Calculated properties

Within rev-vdW-DF2, LaGeTe3 in P-31m is found to have a mean atomic volume of 36.4 Å3/atom.
K2CdGe in Cmcm (at 1 GPa) was studied in HSE, where its mean atomic volume equals 32.7 Å3/atom.